DFT results

A surface Hf atom (bonded to 6 O, and to O of the adsorbate; 1.9 Å below the adsorbate-free surface's top heavy atom) beside reacted SOCl2 (split into ClOS (on Hf and O) and Cl (on Hf)) on hydroxylated monoclinic HfO2(-111), with 2.3 terminal OH and 2.3 bridging OH per nm² (coverage 0.76 per nm²) was studied in HSE06 ΔSCF on r2SCAN+rVV10 geometries (remark: its lab check passed, but had no case like this; other products may be lower; less sure for a transition metal in a compound), where its hafnium 4f7/2 core-electron binding energy shift (ΔCEBE) from the same level in the substrate equals 0.17 eV.